Simulation summary

According to transition-state theory on optB88-vdW//r2SCAN+rVV10, MoCl5 adsorbed on a full inhibitor layer of butylamine (bound by BuNH2 → C4H11N*; 1.7 per nm²), less one molecule per cell, on amorphous Si3N4 surface with 4.3 NH2 nm⁻² and 4.3 NH nm⁻² (1.16 nm² cell, gas at 10 Pa) (remark: not checked against measurements; a better pose may have been missed; one patch of a glass that a learned potential made; the slab has a lower form; with estimated vibrations) has a common logarithm of the fraction of sites occupied by the intact molecule at equilibrium at 400 °C, disregarding reactions of -0.6.
At the transition-state theory on rev-vdW-DF2//r2SCAN+rVV10 level, HfCl4 adsorbed on a full inhibitor layer of (dimethylamino)trimethylsilane (bound by SiMe3(NMe2) + H* → SiC3H9* + C2H7N; 2.7 per nm²), less one molecule per cell, on a-Al2O3 slab with 7.2 surface OH per nm² (1.11 nm² cell, gas at 10 Pa) (remark: not checked against measurements; one patch of a glass that a learned potential made; the slab has a lower form; with estimated vibrations) shows a common logarithm of the fraction of sites occupied by the intact molecule at equilibrium at 250 °C, disregarding reactions of -0.1.